Calculations on Zn3S2Te in P6_3mc with vdW-DF-cx yield a calculated VBM–CBM gap of 0.40 eV.
With DFT-HSE06, we obtain for a bismuth atom occupying a rhenium lattice site in a sheet of ReZrSe4 (1/6 substitution) (remark: doubtful: it includes the strain energy of another functional's geometry) a substitution energy of 0.23 eV.
With r2SCAN+SOC, we obtain for Sc6GeTe3S2 in C2 (remark: doubtful: it includes the strain energy of another functional's geometry) a formation energy of -1.52 eV/atom.
Calculations on neutral antisite molybdenum on the tungsten sublattice (next to 3 Se and 3 Te) in ordered W0.75Mo0.25SeTe in P-6m2 (48-site supercell, all Δμ = 0 relative to the elemental phases) with LAK (remark: doubtful: it includes the strain energy of another functional's geometry) yield a defect formation energy of -0.63 eV.
Calculations on Zn substituting for Cu in MgCu2F8 in I422 (1 in 8) with DFT-PBEsol yield a calculated energy of the lowest unoccupied state relative to the highest occupied state of 0.094 eV.
With r2SCAN+SOC, we obtain for a neutral Se vacancy (site 2 of 4) in WVS2Se2 in P1 (24-atom cell, from the pure elements) (remark: doubtful: it includes the strain energy of another functional's geometry) a defect formation energy of 2.46 eV.
Calculations on neutral antisite strontium on the barium sublattice in Ag2SrBa2 in P4/mbm (supercell size: 30 atoms) with DFT-PBEsol yield a density of states N(E) averaged over approximately EF ± 0.4 eV of 0.759 states/eV per atom.
With SOGGA11, we obtain for a silicon atom occupying a germanium lattice site (site 2 of 2) in HfGe3O8 in P2/m (1/12 substitution) (remark: doubtful: it includes the strain energy of another functional's geometry) a substitution energy of -2.46 eV.
With PBEsol+DMFT, we obtain for an AlMoN2(11-20) slab in P3m1 (4.5 Å thick) a largest long-lived d-shell local moment in the paramagnetic state of 0.143 Bohr magnetons, a largest instantaneous d-shell moment m_inst of 1.679 Bohr magnetons and a quasiparticle mass enhancement of 1.110.
With DFT-r2SCAN, we obtain for a neutral Al vacancy in NbAuAl2 in P4/mmm (32-atom cell, from the pure elements) a defect formation energy of 2.18 eV.
Calculations on V2SeS3H2 in Pm with DFT (LDA) (remark: doubtful: it includes the strain energy of another functional's geometry) yield a ΔH_mix relative to VSe2H (R3m) and VS2H (R3m) of -0.710 meV atom⁻¹.
Calculations on CuAgYLa in P4mm with SevenNet-l3i5 (machine-learned potential) yield an arithmetic mean of the Voigt and Reuss shear moduli of 18.05 GPa, an E_VRH of 49.09 GPa, an elastic stiffness constant C11 of 74.73 GPa, an elastic stiffness constant C12 of 44.40 GPa, an elastic stiffness constant C13 of 50.68 GPa and an elastic stiffness constant C33 of 88.88 GPa.
Calculations on an Au5YLa4(110) slab in P4/mmm (7.8 Å thick) with DFT-r2SCAN yield a surface energy per unit area of 0.86 J m-2.
Calculations on the (110) surface of Mn4FePtNi4 in P4/m (9.4 Å film) with DFT-HSE06 yield a calculated VBM–CBM gap of 0.00 eV.
Calculations on a Si2CGe(110) slab in Fmm2 (13.0 Å thick) with DFT-HSE06 yield a calculated VBM–CBM gap of 0.74 eV.
Experiment gives TaS2 (P-3m1) a = 3.35, c = 5.86 Å (α, CdI2 type). Calculations on 1T-tantalum disulfide with r2SCAN+rVV10 yield a lattice parameter a of 3.366 Å and a unit cell dimension c of 5.943 Å.
Calculations on a neutral Sn-on-Ti antisite in Sr3Ti2SnO9 in P-3m1 (30-atom cell, from the pure elements) with DFT-r2SCAN yield a defect formation energy of 5.14 eV.
Calculations on Re substituting for Nb in fergusonite LaNbO4 in C2/c (1 in 4) with DFT (LDA) yield a total magnetic moment per cell of 2.001 Bohr magnetons and a highest spin magnetic moment among all atomic sites of 1.333 Bohr magnetons.
With DFT-PBEsol, we obtain for a carbon atom occupying a nitrogen lattice site (site 3 of 5) in AlGa5N5As in Cm (1/15 substitution) (remark: doubtful) a substitution energy of 1.59 eV.
Calculations on ZnCoRuTa in F-43m with DFT-HSE06 yield a density of states N(E) averaged over approximately EF ± 0.4 eV of 0.076 states/eV per atom.
Calculations on a magnesium atom occupying a sodium lattice site (12-fold site) in Na2Ge3P3 in P-1 (1/8 substitution) with DFT (LDA) (remark: doubtful: it includes the strain energy of another functional's geometry) yield a substitution energy of 1.00 eV.
Calculations on a (11-20) film of W2Al (about 13 Å thick ({110} on the underlying cubic axes), with Cu for the outermost Al) with SG4 yield a density of states N(E) averaged over approximately EF ± 0.2 eV of 0.718 states/eV per atom.
With r2SCAN+rVV10, we obtain for C15 Cr2Nb in Fd-3m a density of states N(E) averaged over approximately EF ± 0.4 eV of 1.017 states/eV per atom.
Calculations on a (100) film of CaAl2Se4 (about 7 Å thick (on the ordered crystal's own axes), with Te for the outermost Se) with DFT-PBEsol yield a valence band maximum below the vacuum level of 5.88 eV.